{"formula": "Ca3Ni11B4", "sg": "P6/mmm", "xc": "r²SCAN", "enthalpy of formation [eV/atom]": -0.31}
{"formula": "Ba2AsI2", "sg": "C2/m", "xc": "r2SCAN+rVV10", "average volume per atom [A^3/atom]": 44.8}
{"formula": "ErMgRuH6", "sg": "F-43m", "xc": "r²SCAN", "H s-projected DOS at the Fermi energy [per eV per atom of any kind]": 0.041}
{"formula": "MnF4", "sg": "I4/mmm", "xc": "r2SCAN+U", "average volume per atom [A^3/atom]": 11.5}